| formula | symmetry | case | theory | remark | result |
|---|---|---|---|---|---|
| K2MgCoH6 | P-3m1, No. 164 | pressure: 5 GPa | AM05 | - | density of states within about 0.2 eV of the Fermi level 0.285 states/eV per atom |
| ordered CuBS1.5Se0.5 | Pc, No. 7 | uniaxial strain ∥ [100]: -1.5% | HSE06 | - | calculated band gap 2.49 eV |
| HfTi2Pt4Sb4 | Aem2, No. 39 | - | OFR2 | doubtful: it includes the strain energy of another functional's geometry | energy relative to the I-42m order -3.747 meV/atom |
| Ti3Au3Zn3Al2Ga | P-1, No. 2 | 44% unlike-species pairs, P-1 ordering | PET-OMAD-S (machine-learned potential) | - | volume 15.3 Å³ per atom |